Calculated properties

r²SCAN predicts that an O atom (bonded to 3 Ga; 2.92 Å from the defect) at an O vacancy (charge +2; the missing O was bonded to 3 Ga; nearest metals Ga at 2.0 Å, Ga at 2.2 Å, Ga at 2.3 Å, Ga at 3.2 Å and Ga at 3.9 Å) in amorphous InGaO_x (In/Ga = 1/5) (remark: such values missed their lab check; a learned potential made the glass) has an oxygen-17 quadrupolar coupling C_Q of 5.54 MHz and an EFG asymmetry parameter η of 0.37.
r²SCAN gives an O atom (bonded to 1 In, 1 Ga and 1 Zn; to 2 In, 1 Ga and 1 Zn without the defect; 3.40 Å from the defect) at interstitial H (charge -1; as H on metal; nearest metals In at 1.9 Å, In at 1.9 Å, Zn at 2.9 Å, Ga at 3.1 Å and Zn at 3.7 Å) in amorphous InGaZnO4 (cooled at 270 K/ps) (remark: such values missed their lab check; a learned potential made the glass; usually not the lowest form at this charge) an oxygen-17 quadrupolar coupling C_Q of 2.63 MHz and an EFG asymmetry parameter η of 0.24.
HSE06 on r²SCAN geometries predicts that an O atom (bonded to 2 Ga and 1 Zn; 3.35 Å from the defect) at an O vacancy (charge +2; the missing O was bonded to 1 In, 1 Ga and 1 Zn; nearest metals Zn at 2.4 Å, In at 2.9 Å, Ga at 3.2 Å, Ga at 3.3 Å and Ga at 3.4 Å) in a-In–Ga–Zn–O with cation ratio In:Ga:Zn = 1:3:2 (remark: such values missed their lab check; a learned potential made the glass) has an oxygen-17 quadrupolar coupling C_Q of 6.75 MHz.
HSE06 on r²SCAN geometries predicts that an O atom (neighbours Ga at 1.93 Å (which has 4 O), Zn at 1.98 Å (4 O), Zn at 1.99 Å (5 O), In at 2.17 Å (6 O); 2.52 Å from the defect) at an O vacancy (charge 0; the missing O was bonded to 1 In, 1 Ga and 2 Zn; nearest metals Zn at 1.5 Å, Ga at 1.7 Å, In at 1.9 Å, Zn at 2.6 Å and Zn at 3.6 Å) in a-In–Ga–Zn–O with cation ratio In:Ga:Zn = 2:1:2 (remark: such values missed their lab check; a learned potential made the glass) has an oxygen-17 quadrupolar coupling C_Q of -0.68 MHz and an EFG asymmetry parameter η of 0.49.
LAK on r²SCAN geometries gives an O atom (bonded to 3 In; 3.32 Å from the defect) at an O vacancy (charge +2; the missing O was bonded to 4 In; nearest metals In at 2.2 Å, In at 2.3 Å, In at 2.3 Å, In at 2.7 Å and In at 3.6 Å) in a-In$_2$O$_3$ (remark: such values missed their lab check; a learned potential made the glass; includes a lasting rearrangement of the glass) an oxygen-17 quadrupolar coupling C_Q of 4.56 MHz.
r²SCAN predicts that an O atom (bonded to 2 In and 1 Ga at 1.85 to 2.15 Å) (the lower in coupling of 2 such) in amorphous InGaO_x (In/Ga = 2/1) (sample 2, generated by quenching, no defect introduced) (remark: such values missed their lab check; a learned potential made the glass) has an oxygen-17 quadrupolar coupling C_Q of 4.37 MHz and an EFG asymmetry parameter η of 0.18.
HSE06 on r²SCAN geometries gives an O atom (bonded to 1 In and 3 Zn at 1.94 to 2.31 Å) in amorphous InZnO_x (In/Zn = 1/2) (sample 1, generated by quenching, no defect introduced) (remark: such values missed their lab check; a learned potential made the glass; the sign means little, as η is near 1) an oxygen-17 quadrupolar coupling C_Q of 1.96 MHz.
LAK on r²SCAN geometries gives an O atom (bonded to 3 In and 1 Zn; 3.44 Å from the defect) at an O vacancy holding one H (charge -1; as H on metal; the missing O was bonded to 2 In and 1 Zn; nearest metals Ga at 1.1 Å, Zn at 1.8 Å, Zn at 2.0 Å, In at 3.3 Å and Zn at 3.4 Å) in a-In–Ga–Zn–O with cation ratio In:Ga:Zn = 3:1:1 (remark: such values missed their lab check; a learned potential made the glass; it may ionize in a larger cell; metals trap two of the electrons, and in HSE06 such forms are almost never as stable as charge +1) an oxygen-17 quadrupolar coupling C_Q of -1.68 MHz.
LAK on r²SCAN geometries gives an O atom (bonded to 4 Ga; 3.38 Å from the defect) at interstitial H (charge -1; as a hydroxyl; nearest metals Ga at 2.4 Å, Ga at 2.6 Å, Ga at 2.7 Å, Ga at 2.8 Å and Ga at 2.9 Å) in a-Ga$_2$O$_3$ (remark: such values missed their lab check; a learned potential made the glass; metals trap two of the electrons, and in HSE06 such forms are almost never as stable as charge +1; includes a lasting rearrangement of the glass; the sign means little, as η is near 1) an oxygen-17 quadrupolar coupling C_Q of -1.05 MHz.
HSE06 on r²SCAN geometries gives an O atom (bonded to 2 In and 1 Ga; 2.72 Å from the defect) at interstitial H (charge +1; as a hydroxyl; nearest metals In at 2.8 Å, Ga at 2.9 Å, In at 2.9 Å, In at 3.1 Å and In at 3.1 Å) in amorphous InGaO_x (In/Ga = 3/1) (remark: such values missed their lab check; a learned potential made the glass; includes a lasting rearrangement of the glass) an oxygen-17 quadrupolar coupling C_Q of 5.03 MHz.
HSE06 on r²SCAN geometries gives an O atom (neighbours Zn at 1.93 Å (which has 4 O), Zn at 1.97 Å (3 O), In at 2.21 Å (5 O), In at 2.49 Å (5 O); 2.77 Å from the defect) at an O vacancy holding one H (charge -1; as H on metal; the missing O was bonded to 2 In and 1 Zn; nearest metals In at 1.6 Å, In at 1.8 Å, Zn at 2.3 Å, In at 3.2 Å and In at 3.3 Å) in amorphous InZnO_x (In/Zn = 1/1) (remark: such values missed their lab check; a learned potential made the glass; the structure isn't a minimum in HSE06; it may ionize in a larger cell; metals trap two of the electrons, and in HSE06 such forms are almost never as stable as charge +1) an oxygen-17 quadrupolar coupling C_Q of 2.87 MHz and an EFG asymmetry parameter η of 0.30.
LAK on r²SCAN geometries predicts that an O atom (bonded to 2 In and 2 Zn; 3.45 Å from the defect) at interstitial H (charge +1; as a hydroxyl; nearest metals In at 2.6 Å, Zn at 2.6 Å, In at 2.7 Å, In at 2.8 Å and Ga at 3.2 Å) in amorphous In-Ga-Zn oxide (In:Ga:Zn = 4:1:1) (remark: such values missed their lab check; a learned potential made the glass) has an oxygen-17 quadrupolar coupling C_Q of 1.86 MHz.
LAK on r²SCAN geometries gives an O atom (bonded to 4 In; 3.16 Å from the defect) at an O vacancy holding one H (charge +1; as H on metal; the missing O was bonded to 3 In; nearest metals In at 2.0 Å, In at 2.1 Å, In at 2.8 Å, In at 3.3 Å and In at 3.7 Å) in amorphous InZnO_x (In/Zn = 2/1) (remark: such values missed their lab check; a learned potential made the glass) an oxygen-17 quadrupolar coupling C_Q of -1.99 MHz.
r²SCAN predicts that an O atom (bonded to 3 In and 1 Zn; 3.04 Å from the defect) at an O vacancy holding one H (charge +1; as H on metal; the missing O was bonded to 1 In and 3 Zn; nearest metals Zn at 1.9 Å, Zn at 2.0 Å, In at 2.3 Å, Zn at 2.4 Å and Zn at 3.1 Å) in amorphous InZnO_x (In/Zn = 1/3) (remark: such values missed their lab check; a learned potential made the glass) has an oxygen-17 quadrupolar coupling C_Q of -2.21 MHz and an EFG asymmetry parameter η of 0.67.
r²SCAN with semicore states gives an O atom (bonded to 3 Ga at 1.83 to 2.08 Å) in amorphous Ga-Zn oxide (Ga:Zn = 1:2) (defect-free, quenched sample 1) (remark: such values missed their lab check; a learned potential made the glass) an oxygen-17 quadrupolar coupling C_Q of 5.35 MHz.
r²SCAN gives an O atom (bonded to 2 Ga and 1 Zn; 3.53 Å from the defect) at interstitial H (charge -1; as H on metal; nearest metals Ga at 1.6 Å, Ga at 2.1 Å, Ga at 2.9 Å, Zn at 3.1 Å and Zn at 3.2 Å) in amorphous GaZnO_x (Ga/Zn = 2/1) (remark: such values missed their lab check; a learned potential made the glass; usually not the lowest form at this charge; includes a lasting rearrangement of the glass) an oxygen-17 quadrupolar coupling C_Q of 3.77 MHz and an EFG asymmetry parameter η of 0.72.
HSE06 on r²SCAN geometries predicts that an O atom (bonded to 1 In, 2 Ga and 1 Zn at 1.81 to 2.32 Å) in a-In–Ga–Zn–O with cation ratio In:Ga:Zn = 1:3:6 (sample 2, generated by quenching, no defect introduced) (remark: such values missed their lab check; a learned potential made the glass) has an oxygen-17 quadrupolar coupling C_Q of -4.42 MHz.
HSE06 on r²SCAN geometries gives an O atom (bonded to 1 In, 1 Ga and 1 Zn; 3.17 Å from the defect) at interstitial H (charge -1; as a hydroxyl; nearest metals Ga at 2.3 Å, Zn at 2.5 Å, Zn at 2.5 Å, Zn at 2.5 Å and Ga at 2.6 Å) in a-In–Ga–Zn–O with cation ratio In:Ga:Zn = 4:2:3 (remark: such values missed their lab check; a learned potential made the glass; it may ionize in a larger cell; metals trap two of the electrons, and in HSE06 such forms are almost never as stable as charge +1) an oxygen-17 quadrupolar coupling C_Q of 5.83 MHz.
LAK on r²SCAN geometries predicts that an O atom (bonded to 1 In, 1 Ga and 1 Zn; 3.83 Å from the defect) at interstitial H (charge -1; as H on metal; nearest metals In at 1.8 Å, In at 2.0 Å, In at 2.9 Å, Zn at 3.0 Å and Zn at 3.0 Å) in amorphous In-Ga-Zn oxide (In:Ga:Zn = 1:1:2) (remark: such values missed their lab check; a learned potential made the glass; usually not the lowest form at this charge; includes a lasting rearrangement of the glass) has an oxygen-17 quadrupolar coupling C_Q of 4.95 MHz.
LAK on r²SCAN geometries predicts that an O atom (bonded to 4 Zn; 2.64 Å from the defect) at an O vacancy holding one H (charge +1; as H on metal; the missing O was bonded to 4 Zn; nearest metals Zn at 1.7 Å, Zn at 2.1 Å, Zn at 2.8 Å, Zn at 3.2 Å and Zn at 3.6 Å) in amorphous GaZnO_x (Ga/Zn = 1/5) (remark: such values missed their lab check; a learned potential made the glass; includes a lasting rearrangement of the glass) has an oxygen-17 quadrupolar coupling C_Q of 1.65 MHz.
LAK on r²SCAN geometries gives an O atom (bonded to 1 In and 3 Zn; 2.84 Å from the defect) at an O vacancy (charge 0; the missing O was bonded to 4 Zn; nearest metals Zn at 1.7 Å, Zn at 1.9 Å, Zn at 2.1 Å, Zn at 2.8 Å and Zn at 2.9 Å) in amorphous In-Zn oxide (In:Zn = 1:5) (remark: such values missed their lab check; a learned potential made the glass; it may ionize in a larger cell) an oxygen-17 quadrupolar coupling C_Q of -1.32 MHz.
r²SCAN gives an O atom (bonded to 4 Zn at 1.90 to 2.02 Å) in amorphous In-Ga-Zn oxide (In:Ga:Zn = 5:1:6) (defect-free, quenched sample 2) (remark: such values missed their lab check; a learned potential made the glass) an oxygen-17 quadrupolar coupling C_Q of -1.72 MHz and an EFG asymmetry parameter η of 0.53.
LAK on r²SCAN geometries gives an O atom (bonded to 3 In and 1 Zn; 2.56 Å from the defect) at an O vacancy (charge +2; the missing O was bonded to 3 In and 1 Ga; nearest metals In at 2.3 Å, In at 2.3 Å, Ga at 2.5 Å, In at 2.6 Å and In at 3.4 Å) in a-In–Ga–Zn–O with cation ratio In:Ga:Zn = 5:1:3 (remark: such values missed their lab check; a learned potential made the glass) an oxygen-17 quadrupolar coupling C_Q of 3.52 MHz.